PBEsol gives LaPbSOCl (#6) (remark: doubtful: the cell and its end members may not have kept one structure) an energy of mixing from LaPbO2Cl and LaPbS2Cl in the P21/m structure of 39.79 meV/atom.